Computed values

With r2SCAN with a full core hole, we obtain for an O atom (neighbours Ga at 1.86 Å (which has 4 O), Zn at 1.91 Å (4 O), Zn at 2.10 Å (5 O), Ga at 2.29 Å (5 O); 2.37 Å from the defect) at an O vacancy (charge +2; the missing O was bonded to 2 In, 1 Ga and 1 Zn; nearest metals Ga at 2.2 Å, Zn at 2.4 Å, In at 2.4 Å, In at 3.0 Å and Zn at 3.4 Å) in amorphous InGaZnO4 (a-InGaZnO4) (spectral broadening 1 eV, measured ZnO peak used as the energy calibration standard) (remark: not checked against measurements; a learned potential made the glass) an O K-edge absorption intensity at the top of peak 1 of 3 (as a cross section) of 1.16 Mb, an O K-edge absorption cross section at the 2nd of 3 peaks of 0.63 Mb and an O K-edge XANES peak cross-section (peak 3 of 3) of 0.67 Mb.